First-principles data

Q: What does r2SCAN give for Ti<sub>3</sub>AlN (space group Cmcm, No. 63)?
A: The shear elastic modulus is 111 GPa and the modulus of elasticity is 268 GPa.

Task: estimate the r2SCAN+rVV10 result for BaMg2S3 (space group Immm).
Answer: shear elastic modulus 34 GPa and modulus of elasticity 86 GPa

Task: estimate the r2SCAN result for ZnInAsTe (space group R3m, No. 160).
Answer: shear elastic modulus 26 GPa and modulus of elasticity 68 GPa

In the lab, InSb (F-43m) shows a shear modulus of 24.2 GPa (zincblende, isotropic polycrystal average) and a Young's modulus of 61.9 GPa (zincblende, isotropic polycrystal average).
Q: What does PBEsol give for zinc-blende InSb (space group F-43m, No. 216)?
A: The shear elastic modulus is 21 GPa and the modulus of elasticity is 54 GPa.

Task: estimate the r2SCAN result for Ni<sub>2</sub>TiSi (space group P6<sub>3</sub>/mmc, No. 194).
Answer: shear elastic modulus 105 GPa and modulus of elasticity 267 GPa

Q: What does r2SCAN give for LiBaN (space group P4<sub>2</sub>/mmc, No. 131)?
A: The shear elastic modulus is 18 GPa and the modulus of elasticity is 48 GPa.

Task: estimate the r2SCAN result for Sc<sub>2</sub>SiS (space group I4<sub>1</sub>/amd, No. 141).
Answer: shear elastic modulus 58 GPa and modulus of elasticity 143 GPa

Q: What does r2SCAN give for NbSn (space group P6<sub>3</sub>/mmc, No. 194)?
A: The shear elastic modulus is 41 GPa and the modulus of elasticity is 109 GPa.

Q: What does r2SCAN+rVV10 give for Pr<sub>5</sub>PdSb<sub>2</sub> (space group Pnma, No. 62)?
A: The shear elastic modulus is 26 GPa and the modulus of elasticity is 68 GPa.

Task: estimate the r2SCAN result for HfCuAl (space group Amm2, No. 38).
Answer: shear elastic modulus 84 GPa and modulus of elasticity 209 GPa

Q: What does r2SCAN+rVV10 give for Pb<sub>7</sub>Bi (space group Fm-3m, No. 225)?
A: The shear elastic modulus is 11 GPa and the modulus of elasticity is 32 GPa.

Q: What does r2SCAN+U give for Sr16Ni15RhO48 (space group Cm)?
A: The shear elastic modulus is 48 GPa and the modulus of elasticity is 124 GPa.

Q: What does PBEsol give for HfVGe (space group I4/mmm, No. 139)?
A: The shear elastic modulus is 78 GPa and the modulus of elasticity is 203 GPa.

Q: What does r2SCAN+rVV10 give for Sb<sub>4</sub>Te<sub>3</sub>S<sub>3</sub> (space group Pmc2<sub>1</sub>, No. 26)?
A: The shear elastic modulus is 14 GPa and the modulus of elasticity is 36 GPa.

Task: estimate the r2SCAN result for La<sub>3</sub>Fe<sub>5</sub>O<sub>12</sub> (space group Ia-3d, No. 230).
Answer: shear elastic modulus 68 GPa and modulus of elasticity 177 GPa

Q: What does r2SCAN give for CuHg<sub>2</sub>InSe<sub>4</sub> (space group I-42m, No. 121)?
A: The shear elastic modulus is 18 GPa and the modulus of elasticity is 48 GPa.

Q: What does r2SCAN give for Ac6OsO12 (space group R-3)?
A: The shear elastic modulus is 45 GPa and the modulus of elasticity is 120 GPa.

Task: estimate the r2SCAN result for TiTaC (space group Pnma, No. 62).
Answer: shear elastic modulus 140 GPa and modulus of elasticity 347 GPa

Q: What does r2SCAN give for K<sub>3</sub>Au<sub>3</sub>Ga (space group C2/m, No. 12)?
A: The shear elastic modulus is 11 GPa and the modulus of elasticity is 29 GPa.

Q: What does r2SCAN+rVV10 give for BaMo<sub>3</sub>Te<sub>3</sub> (space group P6<sub>3</sub>/m, No. 176)?
A: The shear elastic modulus is 33 GPa and the modulus of elasticity is 83 GPa.

Q: What does r2SCAN+rVV10 give for Li<sub>2</sub>Mo<sub>3</sub>S<sub>4</sub> (space group P1, No. 1)?
A: The shear elastic modulus is 38 GPa and the modulus of elasticity is 98 GPa.

Q: What does r2SCAN+rVV10 give for Li<sub>2</sub>Mn<sub>3</sub>I<sub>8</sub> (space group R-3m, No. 166)?
A: The shear elastic modulus is 9 GPa and the modulus of elasticity is 23 GPa.

Q: What does r2SCAN give for SrAuGa6 (space group P4/mmm)?
A: The shear elastic modulus is 23 GPa and the modulus of elasticity is 61 GPa.

Task: estimate the r2SCAN+rVV10 result for ZnMn<sub>3</sub>Te<sub>4</sub> (space group P-43m, No. 215).
Answer: shear elastic modulus 14 GPa and modulus of elasticity 38 GPa